According to r2SCAN meta-GGA, ZrNbC (P-3m1) (at 10 GPa) has a lattice parameter along the a axis of 3.164 Å, a cell length c of 20.48 Å, a ρ of 7.338 g/cm^3, a mean distance to the closest neighbouring atom of 2.215 Å, a minimum distance from C to its nearest neighbors of 2.174 Å and a longest C bond length in the first coordination shell of 2.280 Å.
At the r2SCAN meta-GGA level, TiV2Si2C5 (P3m1, trigonal) (+1% (0001) biaxial strain) shows a lattice parameter along the a axis of 3.182 Å, a cell length c of 13.09 Å, a ρ of 3.849 g/cm^3, a mean distance to the closest neighbouring atom of 1.921 Å, a minimum distance from C to its nearest neighbors of 1.858 Å and a longest C bond length in the first coordination shell of 2.098 Å.